First-principles data

At the GGA-PBEsol level, Ta4Ag3Al4C2 (#164) (compare: mixture) shows a PBEsol equilibrium volume of 15.06 Å^3/atom and an E_form at the PBEsol level of -0.385 eV/atom. At the the study of doping limits (r²SCAN, against HSE06's band edges) level, Ta2O5 (#141) shows an E_F − E_V at the p-type doping limit of 1.51 eV and an n-type pinning energy below the CBM of -0.79 eV. According to r²SCAN, spinel CdCr2O4 has a maximum atomic magnetic moment μ_max of 2.45 Bohr magnetons, a magnetisation μ_0M of 0.00 T and an energetic preference for ferromagnetism over the lowest-lying alternative ordering of -2 meV per magnetic atom. According to r²SCAN+rVV10, LiHg2InS4 (#31) has a net magnetization of 0.0 Bohr magnetons per atom.